Simulation summary

compound & space group & system & theory & remark & result \\
\hline
α-Al$_2$O$_3$ & No. 167 & carbon atom occupying an oxygen lattice site (CO), neutral defect with 2 unpaired electrons, concentration 1 × 10²⁰ cm⁻³ & r²SCAN + T-matrix and Boltzmann transport & this method missed its lab check; leaves out scattering by the defect's spin or reorientation & average defect scattering rate of 2 THz phonons from mass contrast alone 0.0015 ns⁻¹; average defect scattering rate of 3 THz phonons from mass contrast alone 0.0073 ns⁻¹; average defect scattering rate of 4 THz phonons from mass contrast alone 0.023 ns⁻¹; average defect scattering rate of 6 THz phonons from mass contrast alone 0.11 ns⁻¹; average defect scattering rate of 8 THz phonons from mass contrast alone 0.27 ns⁻¹; average defect scattering rate of 12 THz phonons from mass contrast alone 5.4 ns⁻¹ \\
zincite (ZnO) & - & manganese atom occupying a zinc lattice site (MnZn), neutral defect with 5 unpaired electrons, concentration 1 × 10²⁰ cm⁻³ & HSE06 (partly with r²SCAN force constants) + T-matrix and Boltzmann transport & the same calculation in r2SCAN missed its lab check; leaves out scattering by the defect's spin or reorientation; the longest shear waves are probably too slow & average defect scattering rate of 0.5 THz phonons from mass contrast alone 0.00028 ns⁻¹; average defect scattering rate of 1 THz phonons from mass contrast alone 0.0042 ns⁻¹ \\
bixbyite In2O3 & Ia-3 & B on In's site, C2-symmetric In site, charge +2, B relaxed off the site, no free-carrier scattering, 1e20 defects/cm³ & r²SCAN + T-matrix and Boltzmann transport & this method missed its lab check on dopants that give free carriers & average defect scattering rate of 0.5 THz phonons from mass contrast alone 0.012 ns⁻¹; average defect scattering rate of 1 THz phonons from mass contrast alone 0.18 ns⁻¹; average defect scattering rate of 1.5 THz phonons from mass contrast alone 0.85 ns⁻¹; average defect scattering rate of 2 THz phonons from mass contrast alone 2.5 ns⁻¹; average defect scattering rate of 3 THz phonons from mass contrast alone 11 ns⁻¹; average defect scattering rate of 4 THz phonons from mass contrast alone 35 ns⁻¹ \\
3C-SiC & F-43m & Fe on Si's site, charge +2, 2 unpaired electrons, no free-carrier scattering, 1e20 defects/cm³ & r²SCAN + T-matrix and Boltzmann transport & this method missed its lab check on dopants that give free carriers; leaves out scattering by the defect's spin or reorientation & average defect scattering rate of 2 THz phonons from mass contrast alone 0.070 ns⁻¹; average defect scattering rate of 3 THz phonons from mass contrast alone 0.42 ns⁻¹; average defect scattering rate of 4 THz phonons from mass contrast alone 1.7 ns⁻¹; average defect scattering rate of 6 THz phonons from mass contrast alone 21 ns⁻¹; average defect scattering rate of 8 THz phonons from mass contrast alone 100 ns⁻¹; average defect scattering rate of 12 THz phonons from mass contrast alone 41 ns⁻¹ \\
wurtzite InN & P63mc & Ta on In's site, charge +2, no free-carrier scattering, 1e20 defects/cm³ & HSE06 (partly with r²SCAN force constants) + T-matrix and Boltzmann transport & the same calculation in r2SCAN missed its lab check on dopants that give free carriers; from a small supercell, whose images affect the defect strongly & average defect scattering rate of 0.5 THz phonons from mass contrast alone 0.0061 ns⁻¹; average defect scattering rate of 1 THz phonons from mass contrast alone 0.11 ns⁻¹; average defect scattering rate of 1.5 THz phonons from mass contrast alone 0.74 ns⁻¹; average defect scattering rate of 2 THz phonons from mass contrast alone 3.9 ns⁻¹; average defect scattering rate of 3 THz phonons from mass contrast alone 21 ns⁻¹; average defect scattering rate of 4 THz phonons from mass contrast alone 14 ns⁻¹ \\
ZnInGaO$_4$ & No. 160 & iron atom occupying a zinc lattice site (FeZn), ordered approximant, q = +2 defect with 4 unpaired e⁻, 1E20 defects/cc, free-carrier scattering not included & PBEsol (partly with r²SCAN force constants) + T-matrix and Boltzmann transport & the same calculation in r2SCAN missed its lab check on dopants that give free carriers; leaves out scattering by the defect's spin or reorientation; the real, disordered material conducts heat much less well & average defect scattering rate of 1.5 THz phonons from mass contrast alone 0.013 ns⁻¹ \\